When a (010) slab of gold germanide Au₃Ge₂ (P1̄) (thickness t = 21.0 Å) is calculated with HSE06 hybrid DFT, the workfunction is 4.5 eV.